First-principles data

| Crystal | Functional | Remark | Diffusion barrier along [1-10] [eV] | Diffusion barrier along [33-2] [eV] | Migration barrier along the easiest direction, referenced to bulk [eV] | Migration barrier in the easiest direction minus the bulk's, plus the segregation energy [eV] |
|---|---|---|---|---|---|---|
| diffusion of the pair of substitutional S and a vacancy on Si sites along the Σ11 (113)[1-10] symmetric tilt grain boundary in fluorite NiSi2 | RPBE | not checked against measurements | 1.53 | 2.44 | 0.16 | -1.16 |